First-principles data

r2SCAN+rVV10 gives Ba2Sc2SnSb in P4/nmm a mass per unit volume of 5.05 g cm⁻³, an energy relative to the most stable decomposition products of 71 meV per atom, a cohesive energy of the solid of 4.04 eV/atom and an electronic DOS g(E_F) of 0.60 per eV per atom. r2SCAN+rVV10 gives AlTi4Ge2AsO16 in Pmma, no. 51 a mass per unit volume of 4.94 g cm⁻³, an energy relative to the most stable decomposition products of 15 meV per atom and a cohesive energy of the solid of 6.05 eV/atom. r²SCAN gives AlZrNbO6 (aluminum zirconium niobium oxide) in P321, no. 150 a mass per unit volume of 5.23 g cm⁻³, an energy relative to the most stable decomposition products of 43 meV per atom and a cohesive energy of the solid of 6.91 eV/atom. r2SCAN+rVV10 gives Li4AgI5 in I-4 a mass per unit volume of 3.94 g cm⁻³, an energy relative to the most stable decomposition products of 7 meV per atom and a cohesive energy of the solid of 2.83 eV/atom.